{"compound": "O vacancy with added NH near the interface of amorphous HfO2 on amorphous In2O3", "system": "z = 1.3 Å into amorphous In2O3, with z = 0 at interface 1", "method": "DFT (r2SCAN)", "remark": "one site in one model; shallow levels aren't counted; the passivant doesn't stay bonded at the defect; includes a wider rearrangement of the stack", "preferred charge state for a Fermi level at the valence band top of amorphous In2O3 [e]": 4, "most stable charge state when E_F lies at the CBM of a-In2O3 [e]": 0.00}